Formula & Symmetry & Functional & Electronic DOS in a window of about ±0.2 eV centered on the Fermi energy [states/eV per atom] \\
\hline
ScNiGa & P-62m & PBEsol & 0.737 \\
ScCu2Al3 & P6/mmm & PBEsol+U & 0.290 \\